Calculated properties

With scalar-relativistic r2SCAN, we obtain for an isolated pair of neutral Ag and Re atoms (lowest electronic state found) an energy gap between the two lowest electronic configurations found at 1.6 Å of 0.84 eV, an energy gap between the two lowest electronic configurations found at 1.8 Å of 0.09 eV, an energy gap between the two lowest electronic configurations found at 2 Å of 0.33 eV, an energy gap between the two lowest electronic configurations found at 2.2 Å of 0.37 eV and an energy gap between the two lowest electronic configurations found at 2.4 Å of 0.35 eV.
Calculations on the band of the S-C stretch of CH2 bonded to C and S (mixed with the skeletal bend at CH2 bonded to C and S; one mode per cell) at the reacting site after the step EtSH → SEt* + H* (EtSH dissociates at a bond to H) on bare Cu(111) (0.9 nm² cell) with rev-vdW-DF2 (remark: not checked against measurements; the product may have lower forms) yield a surface-normal component of the infrared intensity per cell of 0.3 km/mol.